{"compound": "B2Be2CaFKO6", "space_group": "P-31c", "method": "DFT (r2SCAN)", "number of electrons in occupied 3p states per K atom": 5.9, "occupied K 3p band centre relative to the VBM [eV]": -10.96, "number of electrons in occupied 2p states per B atom": 1.1, "occupied B 2p band centre relative to the VBM [eV]": -3.95, "number of electrons in occupied 2p states per O atom": 5.0, "occupied O 2p band centre relative to the VBM [eV]": -2.28}
{"compound": "AsSc4Se2Te", "space_group": "P2/m", "method": "DFT (r2SCAN)", "number of electrons in occupied 3d states per Sc atom": 1.9, "barycentre of the filled part of the Sc 3d band referenced to the Fermi energy [eV]": -3.08, "number of electrons in occupied 4s states per As atom": 1.6, "barycentre of the filled part of the As 4s band referenced to the Fermi energy [eV]": -11.69, "number of electrons in occupied 4p states per As atom": 4.1, "barycentre of the filled part of the As 4p band referenced to the Fermi energy [eV]": -3.53}
{"compound": "orthorhombic perovskite ytterbium chromite", "method": "r2SCAN+U", "number of electrons in occupied 5d states per Yb atom": 1.1, "occupied Yb 5d band centre relative to the VBM [eV]": -3.98, "number of electrons in occupied 4f states per Yb atom": 13.1, "occupied Yb 4f band centre relative to the VBM [eV]": -1.73, "number of electrons in occupied 3d states per Cr atom": 4.1, "occupied Cr 3d band centre relative to the VBM [eV]": -2.40}
{"compound": "Cu10HfY", "space_group": "Pmmm", "method": "DFT (r2SCAN)", "number of electrons in occupied 4d states per Y atom": 2.3, "barycentre of the filled part of the Y 4d band referenced to the Fermi energy [eV]": -2.82, "number of electrons in occupied 5d states per Hf atom": 3.1, "barycentre of the filled part of the Hf 5d band referenced to the Fermi energy [eV]": -2.66, "number of electrons in occupied 3d states per Cu atom": 9.7, "barycentre of the filled part of the Cu 3d band referenced to the Fermi energy [eV]": -3.30}
{"compound": "Cs2TlP", "space_group": "Imm2", "method": "r2SCAN+rVV10", "number of electrons in occupied 5p states per Cs atom": 5.9, "occupied Cs 5p band centre relative to the VBM [eV]": -9.83, "number of electrons in occupied 6s states per Tl atom": 1.6, "occupied Tl 6s band centre relative to the VBM [eV]": -5.67, "number of electrons in occupied 6p states per Tl atom": 1.8, "number of electrons in occupied 3p states per P atom": 4.2}
{"compound": "FrI4Li3", "space_group": "Pm", "method": "r2SCAN+rVV10", "number of electrons in occupied 5p states per I atom": 5.7, "occupied I 5p band centre relative to the VBM [eV]": -1.08}
{"compound": "Ga2HfPt4Y", "space_group": "P-6m2", "method": "DFT (r2SCAN)", "number of electrons in occupied 4d states per Y atom": 2.0, "barycentre of the filled part of the Y 4d band referenced to the Fermi energy [eV]": -2.83, "number of electrons in occupied 5d states per Hf atom": 2.8, "barycentre of the filled part of the Hf 5d band referenced to the Fermi energy [eV]": -3.14, "number of electrons in occupied 5d states per Pt atom": 8.9, "barycentre of the filled part of the Pt 5d band referenced to the Fermi energy [eV]": -3.71}
{"compound": "YMgInGa", "space_group": "Pmmm", "method": "DFT (r2SCAN)", "number of electrons in occupied 4s states per Ga atom": 1.3, "barycentre of the filled part of the Ga 4s band referenced to the Fermi energy [eV]": -6.06, "number of electrons in occupied 4p states per Ga atom": 2.4, "barycentre of the filled part of the Ga 4p band referenced to the Fermi energy [eV]": -2.30}
{"compound": "GaLa4Mg3", "space_group": "P4/mmm", "method": "DFT (r2SCAN)", "number of electrons in occupied 4p states per Ga atom": 2.0, "barycentre of the filled part of the Ga 4p band referenced to the Fermi energy [eV]": -1.50}
{"compound": "As2GaKRb2", "space_group": "Ibam", "method": "r2SCAN+rVV10", "number of electrons in occupied 4p states per Ga atom": 1.9, "number of electrons in occupied 4s states per As atom": 1.6, "occupied As 4s band centre relative to the VBM [eV]": -9.48, "number of electrons in occupied 4p states per As atom": 4.3, "occupied As 4p band centre relative to the VBM [eV]": -1.27}
{"compound": "Ga5O12Sc3", "space_group": "Ia-3d", "method": "DFT (r2SCAN)", "number of electrons in occupied 2p states per O atom": 5.0, "occupied O 2p band centre relative to the VBM [eV]": -2.08}
{"compound": "Tl3AcPu2Se6", "space_group": "C2/m", "method": "r2SCAN+rVV10", "number of electrons in occupied 6d states per Pu atom": 2.0, "number of electrons in occupied 5f states per Pu atom": 5.3, "occupied Pu 5f band centre relative to the VBM [eV]": -0.63, "number of electrons in occupied 4p states per Se atom": 4.5, "occupied Se 4p band centre relative to the VBM [eV]": -2.36}